Calculated properties

| crystal | space group | system | functional | remark | result |
|---|---|---|---|---|---|
| ordered Cd0.5Hg0.5Se0.5Te0.5 (11-20) surface | R3m | 8.9 Å film | hybrid DFT (HSE06) | - | theoretical band gap 1.6 eV |
| Mg2SrP2 (11-20) surface | P-3m1 | 8.6 Å film | hybrid DFT (HSE06) | - | average nearest-neighbour interatomic distance 2.633 Å; slab thickness d between the centres of the outermost atoms 6.417 Å; minimum atomic pair distance r_min 2.519 Å |
| LaCa4Sr2 | P3m1 | - | HISS | - | theoretical band gap 0.0 eV |
| GeSi5 | Pmn21 | (100) surface, 7.7 Å film, hydrogen-capped | MS0 | doubtful: it includes the strain energy of another functional's geometry | E_surf with the bulk solid and H2 molecules as reference states -0.039 J m-2 |
| Ti5In | - | (010) film, about 12 Å thick, with Sc for the outermost Ti | DFT (r2SCAN) | doubtful | work function 3.8 eV |
| CuPt6Co5 (010) surface | Cmmm | 17.1 Å film | DFT-PBEsol | - | magnetization M 1.0 μ_B/atom |
| Bi3Yb4 | I-43d | point defect Yb(Bi)^{0}, 28-atom cell | DFT (r2SCAN) | - | N(E) within ~0.4 eV of EF 9.042 states/eV per atom |
| ordered Cd0.8Zn0.2S0.2Te0.8 | Cm | point defect Br(Te) (site 2 of 4), 1 in 12 | r2SCAN+SOC | doubtful: it includes the strain energy of another functional's geometry | substitutional energy 0.5 eV |
| lacunar spinel V4GeSe8 (001) surface | - | 5.0 Å film | PBEsol+DMFT | - | theoretical band gap 0.0 eV |
| NiCo2W | P4/mmm | point defect Ag(Ni), 1 in 8 | DFT-PBEsol | doubtful: the average over energy may be far from the value at the Fermi level itself, and can even change the other way | N(E) within ~0.4 eV of EF 0.913 states/eV per atom |
| ordered Al0.5Ga0.5N | P3m1 | point defect Va(N)^{0} (next to 1 Al and 3 Ga), 32-atom cell, from the pure elements | DFT (r2SCAN) | - | ΔEf 4.4 eV |
| CoMnCrSi | F-43m | point defect Cr(Co)^{0}, 32-atom cell | r2SCAN+rVV10 | doubtful: the run may have ended in a false, metastable or unconverged electronic or spin state | N(E) within ~0.4 eV of EF 0.450 states/eV per atom; spin polarization around the Fermi energy 29.63 %; total spin magnetic moment of the cell 60.94 μ_B; largest local spin magnetic moment μ_spin 3.527 μ_B |